Computed values

rev-vdW-DF2 gives ScGe2SbTe5 (P3m1) (under biaxial strain of -1% in the (0001) plane) a volume of 29 Å³/atom. DFT (LDA) predicts that α-cristobalite SiO2 has a bulk modulus of 22 GPa. In experiments on it, the bulk modulus is 11.5 GPa (α-cristobalite (cristobalite I)). DFT-PBE gives TiSe2 (Fm-3m) (under an applied pressure of 2 GPa) a net moment of 0.1 μB/atom. PBE+U predicts that KBeMnF6 (P2_1/m) has a largest spin moment on one atom of 3.850 μB.